Computed values

ordered CdS0.125Se0.125Te0.75 (Pmm2), biaxial ε∥ = -0.5%, (100) plane; PET-OMAD-S (machine-learned potential); energy relative to the unstrained cell: 0.363 meV/atom; mean in-plane stress, positive in tension: -0.347 GPa
ordered Sn0.0625Si0.4375Ge0.5 (P-4m2), +4.5% shear, axes [001] and [100]; DFT-PBEsol; energy relative to the unstrained cell: 8.758 meV/atom; shear stress: 2.801 GPa
ordered Ge0.125Si0.875 (P-43m), +1% strain applied along the [111] axis; DFT-PBE; energy relative to the unstrained cell: 1.057 meV/atom; uniaxial stress, positive in tension: 1.675 GPa
ordered HgSe0.25Te0.75 (P-43m), -2.4% strain applied along the [111] axis; Stillinger-Weber (force field); energy relative to the unstrained cell: 2.838 meV/atom; uniaxial stress, positive in tension: -1.138 GPa
WMoPt3Al7 (P312), -4.5% biaxial strain in the (11-20) plane; PET-OMat-S (machine-learned potential); energy relative to the unstrained cell: 52.08 meV/atom; mean in-plane stress, positive in tension: -12.51 GPa
cubic CsPbBr3 (Pm-3m), +1.8% shear strain between [110] and [001]; DFT-PBE; energy relative to the unstrained cell: 0.150 meV/atom; shear stress: 0.079 GPa
VLiNaO2 (Cm), under uniaxial strain of +1.5% in the [010] direction, other dimensions fixed; MACE-MPA-0 (machine-learned potential); energy relative to the unstrained cell: 1.202 meV/atom; uniaxial stress, positive in tension: 1.866 GPa
Si7C (P3m1), under uniaxial strain of +1.6% in the [11-20] direction, other dimensions fixed; rev-vdW-DF2 (remark: doubtful: it includes the strain energy of another functional's geometry); energy relative to the unstrained cell: 2.713 meV/atom
ScInN2 (P4/mmm), +3% uniaxial strain along [001]; DFT-PBE; energy relative to the unstrained cell: 6.606 meV/atom; uniaxial stress, positive in tension: 5.404 GPa
SrLi4Se2Br2 (P4/mmm), +1.5% strain applied along the [110] axis; PET-OMAD-S (machine-learned potential); energy relative to the unstrained cell: 0.633 meV/atom; uniaxial stress, positive in tension: 0.538 GPa
Ge3Si3N8 (Imm2), +2% biaxial strain in the (001) plane; DFT-PBEsol; energy relative to the unstrained cell: 10.08 meV/atom; mean in-plane stress, positive in tension: 8.439 GPa
ZrPCl (P3m1), -0.8% biaxial strain in the (0001) plane; PBE+D3(BJ); energy relative to the unstrained cell: 1.262 meV/atom; mean in-plane stress, positive in tension: -1.022 GPa